Computed values

Task: estimate the HSE06 hybrid DFT result for the complex formed by N-site C and N-site C (CN–CN) in wurtzite AlN (charge +3, spin 1/2, about Cs symmetry, nucleus: Al with 3 N at 1.85 Å and 1 C at 2.24 Å, 3.15 Å from the atom with the most spin, mean of 2 alike).
Answer: ²⁷Al C_Q 20.2 MHz, η_Q 0.05, Voronoi atomic spin population ρ 0.021 electrons, integrated s spin density inside the atomic PAW sphere 0.001 electrons, integrated p spin density inside the atomic PAW sphere 0.005 electrons and atomic d spin population ρ_d (PAW sphere) 0.003 electrons